## Chevrel-phase Mo6TlSe8
GFN1-xTB (tight binding) results
density of states N(E) averaged over approximately EF ± 0.4 eV: 0.842 states/eV per atom

## In2GaAl3As6 (C2/m), neutral V_Al (site 2 of 2), 36-atom simulation cell
r2SCAN meta-GGA results
density of states N(E) averaged over approximately EF ± 0.4 eV: 0.211 states/eV per atom

## Mo3Al8 (C2/m), neutral V_Mo (11-fold site), 33-atom simulation cell
r2SCAN+D3(BJ)-ATM results
density of states N(E) averaged over approximately EF ± 0.4 eV: 0.249 states/eV per atom

## ordered Sn0.125Ge0.75Si0.125 (P3m1), B_Si, sublattice concentration 1/4
r2SCAN meta-GGA results
remark: doubtful
density of states N(E) averaged over approximately EF ± 0.4 eV: 0.079 states/eV per atom

## NbWS3Se (P3m1), neutral V_Se, 24-atom simulation cell
r2SCAN meta-GGA results
density of states N(E) averaged over approximately EF ± 0.4 eV: 0.247 states/eV per atom

## Ga2AlN2P (P3m1), O substituting for N (site 4 of 4), 1 in 12
PBE+D3(BJ) results
density of states N(E) averaged over approximately EF ± 0.4 eV: 0.099 states/eV per atom

## Y2CH2 (P-3m1), N_C, sublattice concentration 1/6
r2SCAN meta-GGA results
density of states N(E) averaged over approximately EF ± 0.4 eV: 0.140 states/eV per atom

## diniobium carbide (Nb2C) (P-3m1), N_C, 25% N doping, -1% biaxial strain in the (0001) plane
r2SCAN meta-GGA results
density of states N(E) averaged over approximately EF ± 0.4 eV: 0.377 states/eV per atom

## ordered Zr0.5Ti0.5N (R-3m)
DFT (PBEsol) results
density of states N(E) averaged over approximately EF ± 0.4 eV: 0.381 states/eV per atom

## TaWN2 (Pmm2), Sb_W, x_Sb = 25%
rSCAN results
density of states N(E) averaged over approximately EF ± 0.4 eV: 0.309 states/eV per atom

## B2CTe (R3m)
r2SCAN meta-GGA results
density of states N(E) averaged over approximately EF ± 0.4 eV: 0.202 states/eV per atom

## TaNb2Ru9 (P4/mmm)
DFT (PBE) results
density of states N(E) averaged over approximately EF ± 0.4 eV: 1.142 states/eV per atom